Computed values

GeHf2N4 (P21/m) was studied in PBE, where its conduction-band effective mass equals 0.42 m_e.
CdPtH6 (No. 148) (6 GPa) was studied in PBEsol, where its conduction-band effective mass equals 0.42 m_e.
KLaSn2O6 (No. 123) (uniaxial [001] strain of -1%) was studied in PBE+D3, where its conduction-band effective mass equals 0.20 m_e.
Within r2SCAN, K2AgTaS4 (Fddd) (remark: doubtful) is found to have a conduction-band effective mass of 1.57 m_e.
trigonal trimagnesium diarsenide ((10-10)-plane biaxial strain: +2%) was studied in revTPSS (remark: doubtful), where its conduction-band effective mass equals 0.25 m_e.
BaAuTeF (No. 129) was studied in PBE+D3(BJ), where its conduction-band effective mass equals 0.35 m_e.
Within rev-vdW-DF2, WMo3Te8 (P-6m2) (+3% uniaxial strain along [1-100]) (remark: doubtful) is found to have a conduction-band effective mass of 0.60 m_e.
Within PBEsol, MgZn2O3 (No. 36) ((001)-plane biaxial strain: +3%) (remark: doubtful: the differences between the cells may be largely numerical noise or rounding) is found to have a conduction-band effective mass of 0.23 m_e.
ZnTeO4 (No. 216) was studied in PBE, where its conduction-band effective mass equals 0.44 m_e.
Ge5Si7 (No. 8) ((001)-plane biaxial strain: +1%) was studied in GFN1-xTB (tight binding) (remark: doubtful: the gap is so narrow that the bands may be inverted), where its conduction-band effective mass equals 0.30 m_e.
CuLaC2O6 (R-3) was studied in PBEsol (remark: doubtful), where its conduction-band effective mass equals 1.76 m_e.
Cu2ZnZrS4 (No. 82) was studied in PBE, where its conduction-band effective mass equals 0.64 m_e.
Within LDA, a 2D form of ZrSe2 (zirconium(IV) selenide) (remark: doubtful: the gap is so narrow that the bands may be inverted) is found to have a conduction-band effective mass of 0.31 m_e.
Within PBEsol, anatase TiO2 (I41/amd) (-2% biaxial strain in the (110) plane) is found to have a conduction-band effective mass of 0.54 m_e. Experimentally, unstrained TiO2 (anatase, I41/amd) has an electron mass of 1 m_e (smallest effective mass, slightly oxygen-deficient).
Within PBE, a 2D form of MoSSe is found to have a conduction-band effective mass of 0.51 m_e.
Within PBEsol, HInO2 (No. 31) ((001)-plane biaxial strain: -2.4%) is found to have a conduction-band effective mass of 0.23 m_e.
ordered Sn0.5GeSi1.5N4 (No. 6) ((001)-plane biaxial strain: +3.6%, cell clamped out of plane) was studied in GLLB-SC, where its conduction-band effective mass equals 0.31 m_e.
ordered Ga0.2Al0.8Sb (No. 8) ((100)-plane biaxial strain: -1.2%) was studied in PBE, where its conduction-band effective mass equals 0.17 m_e.
Within LDA, ordered Ga0.5Al1.5O3 (No. 8) is found to have a conduction-band effective mass of 0.36 m_e.
Within PBEsol, ordered LiAl0.5In0.5Te2 (No. 82) is found to have a conduction-band effective mass of 0.49 m_e.
CaMg2Bi2 (No. 164) ((0001)-plane biaxial strain: +1%, cell clamped out of plane) was studied in r2SCAN (remark: doubtful), where its conduction-band effective mass equals 0.07 m_e.
Within PBE, ordered Hf0.25Zr0.75O2 (No. 6) ((001)-plane biaxial strain: +2.4%, cell clamped out of plane) (remark: doubtful) is found to have a conduction-band effective mass of 1.57 m_e.
NaLiI6O16 (P-4) (-1.6% biaxial strain in the (100) plane) was studied in r2SCAN+D3(BJ)-ATM (remark: doubtful: the cells may differ in a second way, such as a distortion that only some of them made, so their differences needn't come from the stated change), where its conduction-band effective mass equals 1.33 m_e.
ordered Sn0.625Ge0.375O (No. 8) was studied in LDA, where its conduction-band effective mass equals 0.36 m_e.